First-principles data

Compound & Space group & observed & Method & Remark & ΔE_f [eV per atom] \\
\hline
monoclinic SnWMoS6 & Cm & - & r2SCAN+rVV10 & - & -0.65 \\
orthorhombic Ba4Mg2PtAuSn4 & Imm2 & - & PET-OMat-S (machine-learned potential) & - & -0.60 \\
monoclinic ZnCd3Hg2Se4Te2 & Cm & - & hybrid DFT (HSE06) & - & -0.57 \\
CaNbO3 & R-3c & - & TPSS & - & -2.85 \\
cubic Ti2RuCu & Fm-3m & - & PET-OMat-S (machine-learned potential) & - & -0.37 \\
orthorhombic Mg3Au2Cu & Cmmm & - & r2SCAN+rVV10 & - & -0.40 \\
trigonal Zr2SSe2Te & P3m1 & - & PET-MAD-S 1.6 (machine-learned potential) & doubtful: it includes the strain energy of another functional's geometry & -1.51 \\
trigonal In3AlN3P & P3m1 & - & DFT (PBEsol) & - & -0.16 \\
monoclinic RbK2InCl4 & P2/m & - & DFT (PBEsol) & - & -1.69 \\
cubic RuPtP & F-43m & - & BLYP & - & -0.32 \\
rhombohedral GeIrF6 & R-3 & - & DFT (r2SCAN) & - & -1.83 \\
tetragonal ScAgTe2 & P-42_1m & - & r2SCAN+D3(BJ)-ATM & - & -0.93 \\
rhombohedral Ga4BSb5 & R3m & - & DFT (PBEsol) & - & 0.08 \\
monoclinic K2ScBiTe4 & P2/m & - & DFT (LDA) & - & -0.98 \\
monoclinic Ga4N2PSb & Cm & - & N12 & doubtful: it includes the strain energy of another functional's geometry & 0.02 \\
YCuSe2 & R-3m & - & DFT (r2SCAN) & - & -1.31 \\
trigonal ZrHfAlC & P-3m1 & - & DFT (r2SCAN) & - & -0.79 \\
In3Sb2 & P-3m1 & - & DFT (r2SCAN) & - & -0.05 \\
Ca2CuInS4 & I-42m & - & DFT (r2SCAN) & - & -1.35 \\
tetragonal MoFe4 & I4/m & - & optPBE-vdW & - & 0.03 \\
orthorhombic TiNb2Mn & Immm & - & MACE-MPA-0 (machine-learned potential) & - & -0.10 \\
rhombohedral CuSiAsSe & R3m & - & DFT (PBEsol) & - & -0.16 \\
Zn3In2Te2 & R-3m & - & DFT (LDA) & doubtful: it includes the strain energy of another functional's geometry & 0.10 \\
orthorhombic HfTi2WN4 & Pmm2 & - & DFT (r2SCAN) & - & -1.44 \\
BaSr3O4 & Pm-3m & - & DFT (PBEsol) & - & -2.72 \\
tetragonal RuSi2 & P4/mmm & RuSi2 (phase not stated): formation enthalpy = -16 kcal/mol (298 K) & RPA@PBEsol & doubtful: it includes the strain energy of another functional's geometry & -0.36 \\
Ca2In2S5 & P-3m1 & - & vdW-DF2 & - & -1.47 \\
orthorhombic RuCu2Al & Pmmm & - & hybrid DFT (HSE06) & doubtful: it includes the strain energy of another functional's geometry & -0.28 \\
tetragonal BaCaGa & I4mm & - & DFT (PBEsol) & - & -0.29 \\
orthorhombic Ba2Ir2RhAuB4 & C222 & - & hybrid DFT (HSE06) & - & -0.36 \\
trigonal NaScCdF6 & P3 & - & r2SCAN+SOC & - & -3.38 \\
rhombohedral Na2LiAg3C6 & R32 & - & PET-OMat-S+D3(BJ) (machine-learned potential) & - & 0.47 \\